Simulation summary

| Crystal | Space group | System | Functional | Remark | Surface energy σ [J/m2] | experiment |
|---|---|---|---|---|---|---|
| HfTi2 | C2/m | (100) surface, 7.3 Å film | r2SCAN | doubtful: it includes the strain energy of another functional's geometry | 1.9 | - |
| B2 CoTi | Pm$\bar{3}$m | (110)-oriented surface, slab thickness = 6.3 Å | vdW-DF2 | doubtful: it includes the strain energy of another functional's geometry | 1.7 | - |
| rock-salt NaF | Fm-3m | (001) surface, 4.7 Å film | rSCAN | doubtful: it includes the strain energy of another functional's geometry | 0.4 | - |
| α-tungsten | - | (110)-oriented surface, slab thickness = 11.2 Å | PBEsol | - | 3.6 | W (Im-3m): mean surface energy 2.9 J/m² (crystal-vapour) |
| D022 tantalum trialuminide | - | (100)-oriented surface, slab thickness = 7.7 Å | PBEsol | doubtful: it includes the strain energy of another functional's geometry | 2.2 | - |
| Zr$_2$CN | R$\bar{3}$m | (11$\bar{2}$0)-oriented surface, slab thickness = 8.2 Å | PBEsol | - | 3.2 | - |
| ordered In$_{0.8}$Al$_{0.2}$P$_{0.4}$As$_{0.6}$ | I$\bar{4}$m2 | (100)-oriented surface, slab thickness = 4.2 Å | PBEsol | - | 0.5 | - |
| ordered In$_{0.25}$Ga$_{0.5}$Al$_{0.25}$Sb | P3m1 | (11$\bar{2}$0)-oriented surface, slab thickness = 4.4 Å | PET-MAD-S 1.6+D3(BJ) (machine-learned potential) | - | 0.5 | - |
| CsCl-type YAu | - | (110)-oriented surface, slab thickness = 5.1 Å | PBE | - | 0.9 | - |
| PdAu$_2$ | Cmcm | (001)-oriented surface, slab thickness = 10.3 Å | PET-OMat-S (machine-learned potential) | - | 1.1 | - |
| hcp zinc | P6$_3$/mmc | (0001)-oriented surface, slab thickness = 12.3 Å | PBE | - | 0.3 | surface energy 0.575 J/m² (hcp, single crystal, (0001) face, cleavage) |
| TaNbCTe | Imm2 | (100)-oriented surface, slab thickness = 4.8 Å | PET-MAD-S 1.6 (machine-learned potential) | - | 1.1 | - |
| zinc-blende cadmium selenide | F$\bar{4}$3m | (110)-oriented surface, slab thickness = 17.2 Å | SevenNet-l3i5 (machine-learned potential) | - | 0.3 | - |
| AlPO$_4$ (aluminium phosphate) | P2$_1$ | (001)-oriented surface, slab thickness = 13.4 Å | LDA | doubtful: it includes the strain energy of another functional's geometry | 0.9 | - |
| NbC (niobium monocarbide) | F$\bar{4}$3m | (110)-oriented surface, slab thickness = 10.2 Å | PBEsol | - | 2.2 | NbC (Fm-3m): mean surface energy 2.35 J/m² |
| Mn$_2$AlSb | P2$_1$ | (100)-oriented surface, slab thickness = 9.9 Å | PBE | - | 0.8 | - |
| Be$_3$HgS$_2$Se$_2$ | R3m | (11$\bar{2}$0)-oriented surface, slab thickness = 3.6 Å | PET-OMAD-S (machine-learned potential) | - | 0.2 | - |
| D03 triiron silicide | - | (110)-oriented surface, slab thickness = 5.9 Å | PBEsol | - | 2.6 | - |
| ScNbSi$_4$ | F222 | (110)-oriented surface, slab thickness = 4.2 Å | PBEsol | - | 1.7 | - |
| YTaO4 | P21/c | (010) surface, 4.9 Å film | PBEsol | - | 0.8 | - |
| Ga (gallium) | Cmce | (100)-oriented surface, slab thickness = 4.5 Å | BLYP | doubtful: it includes the strain energy of another functional's geometry | 0.2 | Ga (Cmce): mean surface energy 0.767 J/m² (283 to 293 K) |
| MnAs | Pnma | (100) surface, 10.8 Å film | PBEsol | - | 2.1 | - |
| rock-salt magnesium sulphide | - | (001)-oriented surface, slab thickness = 10.4 Å | PBEsol | - | 0.5 | - |
| ordered GaP$_{0.8}$As$_{0.2}$ | R3m | (11$\bar{2}$0)-oriented surface, slab thickness = 7.8 Å | PET-OMAD-S+D3(BJ) (machine-learned potential) | - | 1.1 | - |